First-principles data

PBEsol gives tetragonal ordered BaSn0.5Ge0.5O3 in P4/mmm, tetragonal (+1.2% biaxial strain in the (001) plane) an a-axis lattice constant of 4.086 Å, a c-axis lattice parameter of 7.949 Å, a ρ of 7.031 g/cm³, a mean nearest-neighbour (NN) spacing of 2.141 Å, a shortest center-to-vertex distance in the Ba coordination polyhedron of 2.789 Å and a first-shell Ba bond distance (max.) of 2.913 Å.

r2SCAN predicts that tetragonal In2PdRh in P4/mmm, tetragonal (started as P4/mmm (form 1)) has an a-axis lattice constant of 6.241 Å, a c-axis lattice parameter of 6.959 Å, a ρ of 10.76 g/cm³, a mean nearest-neighbour (NN) spacing of 2.802 Å and a min. NN distance for Rh of 2.796 Å.

r2SCAN gives Hf2Mn3Ga in R-3m an a-axis lattice constant of 4.873 Å, a c-axis lattice parameter of 12.49 Å, a ρ of 11.47 g/cm³, a mean nearest-neighbour (NN) spacing of 2.588 Å, a shortest center-to-vertex distance in the Ga coordination polyhedron of 2.513 Å and a first-shell Ga bond distance (max.) of 2.513 Å.

r2SCAN predicts that CuNi2AuIn2 in Cmmm (+1.5% uniaxial strain along [001]) has an a-axis lattice constant of 5.293 Å, a b lattice parameter of 8.763 Å, a c-axis lattice parameter of 4.448 Å, a ρ of 9.779 g/cm³, a mean nearest-neighbour (NN) spacing of 2.592 Å and a shortest center-to-vertex distance in the Au coordination polyhedron of 2.560 Å.

HSE06 predicts that orthorhombic AlCsTe2 in Immm, orthorhombic (at 2 GPa) has an a-axis lattice constant of 6.357 Å, a b lattice parameter of 7.791 Å, a c-axis lattice parameter of 12.04 Å, a ρ of 4.624 g/cm³, a mean nearest-neighbour (NN) spacing of 2.865 Å and a shortest center-to-vertex distance in the Cs coordination polyhedron of 3.675 Å.

HSE06 gives rhombohedral ordered Na0.8Li0.2I in R-3m, rhombohedral (+2% biaxial strain in the (11-20) plane) an a-axis lattice constant of 4.561 Å, a c-axis lattice parameter of 56.77 Å, a ρ of 3.637 g/cm³, a mean nearest-neighbour (NN) spacing of 3.186 Å, a shortest center-to-vertex distance in the Na coordination polyhedron of 3.237 Å and a first-shell Na bond distance (max.) of 3.282 Å.

r2SCAN gives trigonal ordered TaW0.5Mo0.5Co4 in P3m1, trigonal an a-axis lattice constant of 4.737 Å, a c-axis lattice parameter of 7.756 Å, a ρ of 12.26 g/cm³ and a mean nearest-neighbour (NN) spacing of 2.464 Å.

PBEsol gives orthorhombic Ni2PdFe2Mn in Pmmm, orthorhombic (at 4.5 GPa) an a-axis lattice constant of 2.546 Å, a b lattice parameter of 3.534 Å, a c-axis lattice parameter of 7.587 Å, a ρ of 9.498 g/cm³, a mean nearest-neighbour (NN) spacing of 2.445 Å and a shortest center-to-vertex distance in the Pd coordination polyhedron of 2.546 Å.